With PET-OMat-S (machine-learned potential), we obtain for orthorhombic AlCoPtNi (No. 47) an enthalpy of formation of -0.47 eV atom⁻¹.
With PET-OMat-S (machine-learned potential), we obtain for monoclinic Sc2InAl3N6 (No. 8) ((001) in-plane biaxial strain of -4.5%, no out-of-plane cell relaxation) an energy relative to the unstrained structure of 73.95 meV per atom and a mean in-plane stress (negative in compression) of -28.60 GPa.
Calculations on trigonal CaZn2Sb2 (No. 164) with PBE yield a density of states within about 0.2 eV of the Fermi energy of 0.039 states/eV per atom.
Calculations on cubic CoGe (No. 216) with SevenNet-l3i5 (machine-learned potential) yield an E − E(P213) of 641.1 meV per atom.
Calculations on monoclinic TaNb3C2N2 (No. 8) (+2% axial strain along [010] at fixed cross-section) with PBE yield a density of states within about 0.2 eV of the Fermi energy of 0.427 states/eV per atom.
Calculations on hexagonal ScPbPBr2 (No. 187) with GW (G0W0 from PBE) yield a computed VBM–CBM gap of 1.61 eV.
With r2SCAN, we obtain for orthorhombic MgCd3S2Se2 (No. 38) a hole effective mass (harmonic mean over directions) of 0.371 m_e.
Calculations on monoclinic Hf5Zr2N7 (No. 12) ((010) in-plane biaxial strain of -1%) with PET-OMAD-S (machine-learned potential) yield an average volume per atom of 11.3 Å³ per atom.